Computed values

1. CaMnBeAs2 in P3m1, no. 156: r2SCAN formation energy per atom -0.78 eV atom⁻¹
2. YTiN in Pmmn, no. 59: r2SCAN calculated density 4.88 g cm⁻³, energy above the convex hull of competing phases 69 meV atom⁻¹, atomization energy per atom 5.84 eV atom⁻¹, DOS at E_F 0.51 per eV per atom
3. CoRhZrTe6 in C2/m, no. 12: r2SCAN+rVV10 formation energy per atom -0.53 eV atom⁻¹
4. BaPd3Si5 in P213, no. 198: r2SCAN formation energy per atom -0.38 eV atom⁻¹